DFT results

* silicon disulfide (#14), biaxially strained by +1% in the (100) plane: B3LYP theoretical smallest direct gap 4.666 eV